Computed values

formula	symmetry	case	theory	remark	result
(101)-oriented alpha-cristobalite SiO<sub>2</sub> with 4.9 Q3 Si-OH surface sites per nm²	-	band of the O-H stretch of OH bonded to Hf and Si (one mode per cell) at the reacting site before the step Hf-O-H* + GaMe3 → Hf-O-GaMe2* + CH4 (earlier: HfCl4 binds at O-H and loses Cl as HCl, then H2O replaces the grafted group's Cl with OH, releasing HCl (three times)), cell area 1.6 nm²	PBEsol	not checked against measurements	infrared intensity I<sub>⊥</sub> (per cell, field perpendicular to the surface plane) 23 km/mol
the aqueous cleavage of the Si-O bond of Si(CH2CH2CF3)(OH)2-OSiH3 (a cluster model of a low-k film or a silane's monolayer) by HF with H3O⁺	-	3 further explicit waters, etchant at 1 mol/L, its parts already together, associative path	r²SCAN-D4/SMD//B3LYP-D4	this method missed its lab check	Gibbs free energy of the reactant complex relative to the separated reactants at 25 °C 21.8 kJ/mol; first transition-state Gibbs energy referenced to infinitely separated reactants (silicon–fluorine bond formation and 3 hydrogen transfers, 25 °C) 67.7 kJ/mol; Gibbs energy change from the separated reactants to the first intermediate (adduct) at 25 °C 34.4 kJ/mol; Gibbs free energy of the second transition state (H transfer) relative to the separated reactants at 25 °C 53.5 kJ/mol; relative Gibbs energy of the adduct INT2 (25 °C, separated reactants as zero) 49.3 kJ/mol; relative Gibbs energy of intermediate 3 (adduct, 25 °C, separated reactants = 0) 46.3 kJ/mol
hydrogen-terminated silicon (100)-(2×1) with one hydrogen atom at each end of every dimer	-	band of the C-C stretch of CH bonded to two C (mixed with the bend of CH bonded to two C; 2 modes per cell) at the reacting site after the step Si-H* + Ir(acac)3 → Si-Ir(acac)2* + Hacac, cell area 1.2 nm²	rev-vdW-DF2	not checked against measurements; the product may have lower forms	infrared intensity I<sub>⊥</sub> (per cell, field perpendicular to the surface plane) 3.4 km/mol
gas-phase protolysis Cu(dmap)2 + (CH3)2NNH2 → Cu(CH3N(CH3)NH)(dmap) + Hdmap	-	Hdmap: 1-dimethylamino-2-propanol, dmap: 1-dimethylamino-2-propoxide	ωB97M-V//ωB97X-D3(BJ)	this method missed its lab check on transition metals' reaction enthalpies	enthalpy change from reactants to products at 298 K 87.0 kJ/mol; reaction Gibbs energy Δ<sub>r</sub>G at 100 °C and 1 bar 73.8 kJ/mol; reaction Gibbs energy Δ<sub>r</sub>G at 200 °C and 1 bar 70.8 kJ/mol; reaction Gibbs energy Δ<sub>r</sub>G at 300 °C and 1 bar 67.7 kJ/mol; reaction Gibbs energy Δ<sub>r</sub>G at 400 °C and 1 bar 64.7 kJ/mol
wurtzite GaN	-	Sc<sub>Ga</sub>-B<sub>Ga</sub>, charge +1, spin 1/2, about Cs symmetry, nucleus: N with 3 Ga at 1.94 to 1.96 Å, with the most spin	PBEsol on HSE06 geometries	-	isotropic ¹⁴N hfcc 20.2 MHz; ¹⁴N dipolar HFCC A<sub>dip</sub> (A∥ = A<sub>iso</sub> + 2A_dip) 28.5 MHz; ¹⁴N quadrupole coupling constant e²qQ/h 2.77 MHz; net spin within the atom's Voronoi cell 0.629 electrons
aqueous-phase scission of the silicon–germanium bond in SiH<sub>2</sub>F-GeH<sub>3</sub> (a molecular model for SiGe) by the OH⁻ ion	-	with 3 extra explicit water molecules and 1 M etchant, via an associative route	r²SCAN-D4/SMD//B3LYP-D4	this method missed its lab check; the change with temperature is unreliable; rough, as its top isn't a saddle; ωB97M-V's barriers for Ge and SiGe are far above those from measured etch rates	log10(k<sub>Eyring</sub>/s⁻¹) per bond at 80 °C with 1 mol/L etchant 7.1
gas-phase reaction W(CH<sub>3</sub>)<sub>5</sub>(NH<sub>2</sub>) + NH<sub>3</sub> → W(CH<sub>3</sub>)<sub>4</sub>(NH<sub>2</sub>)<sub>2</sub> + CH<sub>4</sub>	-	-	PBE0-D3(BJ)//ωB97X-D3(BJ)	the same calculation in ωB97M-V missed its lab check on activation energies	enthalpic barrier at 298 K from infinitely separated reactants along the singlet reaction path 51.0 kJ/mol
splitting of surface-bound HCOOH into surface-bound COOH and one hydrogen adatom on iridium (111) precovered with methylcyclopentadienyl at an areal density of 1.9 nm⁻²	-	surface cell area 1.61 nm²	r²SCAN+rVV10//rev-vdW-DF2	not checked against measurements	ΔE<sub>r</sub> (each adsorbed species calculated separately) -0.99 eV
aqueous conversion of [WCl(OH)4(H2O)]⁻ (octahedral, triplet) to [WCl(OH)4]⁻ (trigonal bipyramidal, triplet)	-	water in the balanced reaction taken as liquid	r²SCAN-D4/SMD//B3LYP-D4 with no outer waters	not checked against measurements	standard Gibbs free energy change at 25 °C -1.9 kJ/mol
Al_3 on OH-covered monoclinic HfO<sub>2</sub>(-111) (terminal OH: 2.3 nm⁻², bridging OH: 2.3 nm⁻²)	-	no reaction with the surface	rev-vdW-DF2	the same calculation in r2SCAN+rVV10 missed its lab check; rests on an intact structure that is metastable against reacting with the surface	E<sub>upright</sub>/heaped − E<sub>flat</sub> 0.13 eV
amorphous oxide with a metal composition of In:Ga:Zn = 10:1:1	-	In atom (bonded to 6 O at 2.11 to 2.25 Å) (the higher in coupling of 2 such), sample 5, generated by quenching, no defect introduced	LAK on r²SCAN geometries	such values missed their lab check, which had only other elements; a learned potential made the glass	¹¹⁵In quadrupolar coupling constant C_Q 151 MHz
shorted capacitor of wurtzite Al0.67Sc0.33N (0001) on Pt(111) and under Zr-ended ZrN(111)	-	8 cation planes thick, ordered alloy with zigzag chains of the rarer cation, fcc Pt and rock-salt ZrN strained to fit the film, abrupt single-domain model, polarized toward the top interface, at the interface that the polarization points toward	r²SCAN+rVV10	not checked against measurements	Sc(film)–Zr(electrode) contacts per unit interface area 10.9 per nm²; closest Sc(film)···Zr(electrode) contact 3.19 Å; average Sc(film)–Zr(electrode) bond length 3.19 Å
NH<sub>3</sub>-assisted H<sub>2</sub>O<sub>2</sub> oxidation of the Si-Si bond of the Si model cluster SiH(SiH<sub>3</sub>)(OH)-SiH<sub>3</sub> in aqueous solution	-	3 additional explicit water molecules, 1 M preassociated etchant, stepwise oxidation	LC-ωPBE-D3(BJ)/SMD//B3LYP-D4	this method missed its lab check; the change with temperature is unreliable	log10 of the reaction rate per bond in 1/s from the Eyring equation at 80 °C with the preassociated etchant complex at 1 M 1.1
rutile TiO2 with 1 Zn for Ti and 1 interstitial Zn in 16 formula units	-	lowest arrangement found, stress-free, space group Cm, the ideal rutile cell's axes a ≤ b	LDA	the same calculation in PBEsol on the r2SCAN+rVV10 structure missed its lab check; the rutile cell can't hold a distortion that may lower it	clamped-ion permittivity ε<sub>∞</sub>,a 6.96; b-axis optical permittivity 6.98; cc component of the high-frequency dielectric tensor ε<sub>∞</sub> 8.17
cubic diamond (C)	-	v<sub>C</sub>-Al<sub>C</sub>, M<sub>tot</sub> = 1 μ_B at q = 0, M<sub>tot</sub> = 2 μ_B at q = -1	r²SCAN	-	generalised configuration coordinate offset ΔQ between the 0 and -1 charge states 0.16 amu^½ Å; largest atomic displacement between the 0 and -1 charge states 0.01 Å
molybdenum carbide (MoC)	P-6m2	rhodium diffusion by exchange with a vacancy, on the Mo sublattice, in a pair with one Mo vacancy	r²SCAN	not checked against measurements; activation energies built on it missed their lab check	E<sub>m</sub> in the (001) plane 3.31 eV; upper limit on the migration energy for diffusion in all three dimensions 3.47 eV; maximum saddle-point energy of the dopant-moving jumps, with the lowest dopant–vacancy pair as zero 3.31 eV
As<sub>2</sub>Se<sub>3</sub> in non-crystalline form	-	reaction Se-Se + H2O → Se-OH + H-Se of one molecule with one Se-Se bond, lowest among the bonds of this kind examined	rev-vdW-DF2 on r²SCAN+rVV10 geometries	barely checked against measurements; a learned potential made the glass; probably about 0.2 eV too low, to judge by coupled cluster on molecules	saddle-point energy (isolated molecule + pristine glass taken as zero) 1.08 eV
am-Ga<sub>2</sub>O<sub>3</sub>	-	O atom (bonded to 3 Ga; 3.05 Å from the defect) at an O vacancy holding one H (charge -1; as H on metal; the missing O was bonded to 3 Ga; nearest metals Ga at 1.7 Å, Ga at 1.7 Å, Ga at 2.0 Å, Ga at 3.3 Å and Ga at 3.3 Å)	LAK on r²SCAN geometries	such values missed their lab check; a learned potential made the glass; metals trap two of the electrons	¹⁷O NMR quadrupolar coupling parameter C_Q 6.00 MHz
bare Ru(10-10)	-	ordered monolayer of the phosphonic acid C12H27O3P (R-PO(OH)2 → RPO3H* + ½ H2, R = dodecyl), 3.49 molecules per nm², 2 per cell	BEEF-vdW on rev-vdW-DF2 geometries	not checked against measurements	average reaction energy per adsorbate (uncoated surface and gas as reference, negative = favourable) -2.66 eV; WF of the uncoated surface 4.96 eV
cubic SrTiO<sub>3</sub> (Pm-3m) with a 6.25% Sn fraction on the Ti sublattice (1.0×10²¹ cm⁻³)	-	periodic neutral impurities, r2SCAN lattice of the undoped host, spin-orbit coupling neglected	TASK on r²SCAN geometries	not checked against measurements; forms that distort the whole host were lower	ratio of free-carrier concentration in the host bands to dopant concentration 0.00
clean (111) surface of copper	-	C atom (bonded to 2 H, C and In) of intact adsorbed (3-dimethylaminopropyl)dimethylindium, coverage = 1.14/nm2	r²SCAN on r²SCAN+rVV10 geometries	partly dissociated, with a bond stretched by over 18%; at best metastable, as a reacted form is lower	atoms-in-molecules (AIM) charge on C in the ground state -0.36 e; q<sub>Bader</sub>(C) with the core hole (hole charge included) -1.14 e; ΔN<sub>Bader</sub> of the adsorbate (core-hole state minus ground state, overestimates charge transfer) 0.54
amorphous In2O3	-	In atom (bonded to 6 O; 2.53 Å from the defect) at an O vacancy (charge +2; the missing O was bonded to 4 In; nearest metals In at 2.4 Å, In at 2.4 Å, In at 2.4 Å, In at 2.5 Å and In at 3.1 Å)	LAK on r²SCAN geometries	such values missed their lab check, which had only other elements; a learned potential made the glass	¹¹⁵In quadrupolar coupling constant C_Q 183 MHz
potassium tantalum oxide (KTaO<sub>3</sub>)	Pm-3m	cubic perovskite, uniaxial tension along [111], lateral stresses relaxed	RPBE	the same calculation in r2SCAN missed its lab check; in r2SCAN an instability sets in before the peak	tensile σ<sub>ideal</sub> (first true-stress peak) 63.8 GPa
ordered Hf<sub>0.5</sub>Zr<sub>0.5</sub>O<sub>2</sub>	Pc	H<sub>i</sub>-Y<sub>Zr</sub>, polar orthorhombic phase, Hf and Zr in alternate (001) planes, charge -2, atom: Hf with 1 H at 2.01 Å and 7 O at 2.02 to 2.26 Å, 2.0 Å from the defect	r²SCAN	-	QTAIM atomic charge of Hf in the ground state 2.59 e; shift in the QTAIM atomic charge of Hf from its value in the defect-free crystal -0.07 e
CHCCCH/Rh(100)	-	-	detailed balance with unit sticking on r²SCAN+rVV10//rev-vdW-DF2	the same calculation in rev-vdW-DF2 missed its lab check on binding energies	log10 of the rate constant for desorption in s⁻¹ at 200 °C -41.0; log10 of the rate constant for desorption in s⁻¹ at 300 °C -30.7; log10 of the rate constant for desorption in s⁻¹ at 400 °C -23.4
ZnO:Be (rock salt, 1 Be_Zn in 16 f.u.)	-	R3m, cell relaxed at zero pressure	r²SCAN+rVV10	not checked against measurements	mean distance between zinc and its coordinating neighbours 2.123 Å; shortest nearest-neighbour bond length at Zn sites 2.040 Å; effective coordination number of Zn 5.9; maximum deviation of zinc from its ideal crystallographic position 0.12 Å; mean distance between beryllium and its coordinating neighbours 1.615 Å; shortest nearest-neighbour bond length at Be sites 1.615 Å
CoSi2	Fm-3m	randomly placed Zn atoms on Co sites, 2.9 per 100 lattice sites, or 9% of the Co sites	r²SCAN on PBEsol geometries	-	Fermi-level DOS per atom 0.25 states/(eV atom)
F⁻-induced Si–O bond scission of Si(OH)<sub>3</sub>-OH in water	-	with 6 extra explicit water molecules and 1 M etchant, via an associative route	ωB97M-V/SMD//B3LYP-D4	this method missed its lab check	relative electronic energy of the pre-reactive complex (separated reactants set to zero) -59.1 kJ/mol; ΔE<sub>elec</sub> of TS1 (Si-F formation) vs. separated reactants -31.3 kJ/mol; electronic energy of INT (adduct) relative to infinitely separated reactants -52.9 kJ/mol; electronic energy of TS2 (Si–O bond cleavage and 2 H transfers) relative to separated reactants 12.5 kJ/mol; electronic energy change from the isolated reactants to the product complex -46.7 kJ/mol
NiSi	Pnma	randomly placed Zr atoms on Si sites, 12.0 per 100 lattice sites, or 24% of the Si sites	PBEsol	the lattice partly rebuilt itself on relaxing; a cell changed shape, which a film might not allow; not fully relaxed	theoretical density 6.68 g cm⁻³; ΔV/V<sub>0</sub> vs. the defect-free crystal with equal site count (uncertainty ≥ 0.5 percentage points) 7.0 %
bare rutile SnO2(110)	-	ligand transfer O* + NbCl5 → O-NbCl4* + Cl*, which hands Cl to a top Sn atom (originally bonded to 5 O), 1.29 nm² cell	RPBE//r²SCAN+rVV10	not checked against measurements; sensitive to the slab's thickness	energy of the product relative to the separated reactants -1.07 eV
wurtzite GaN co-doped with Mg (16.7% of cation sites) and Si (16.7% of cation sites)	-	(0001) film, 0% biaxial strain, one Ga<sub>32</sub>Mg<sub>8</sub>Si<sub>8</sub>N<sub>48</sub> SQS, lowest-barrier unconstrained switching path found, 48 f.u.	r²SCAN	not checked against measurements	energy barrier for polarization reversal 95.9 meV per formula unit
reaction Cu(Me-amd)* → Cu* + Me-amd* on Al-terminated θ-CuAl2(001) precovered with 6.2 C2H5 per nm²	-	1.46 nm² cell, Me-amd: N,N'-dimethylacetamidinate	RPBE//rev-vdW-DF2	the layer has a lower arrangement that the search missed; the barrier may be far too high, as the path may not begin at the reactant's lowest pose; the saddle has no imaginary mode on a rigid slab; the surface itself rearranges; the clean surface was searched harder than the layer	change in transition-state energy from the clean surface, with both energies relative to the gas 3.61 eV